| compound | symmetry | case | functional | result |
|---|---|---|---|---|
| GdKTe₂ | R-3m, no. 166 | - | HSE06 hybrid DFT | calculated VBM–CBM gap 1.94 eV |
| yttrium oxyselenide | P-3m1, no. 164 | (0001)-oriented surface | band alignment in G0W0 (on r2SCAN's bands) | G0W0 ionization potential 5.85 eV; G0W0 electron affinity 1.92 eV |
| HgAg₂GeSeS₃ | Cm, no. 8 | - | r2SCAN+rVV10 | G-modulus 14 GPa; modulus of elasticity 39 GPa |
| Ni₃Zr₂Ge₄ | Cmce, no. 64 | - | DFT (PBEsol) | net magnetic moment μ 0.00 μB per atom |